Calculated properties

Within PBEsol, the (110) surface of half-Heusler NiSiTi (d_slab = 5.9 Å) is found to have a surface energy σ of 2.6 J/m².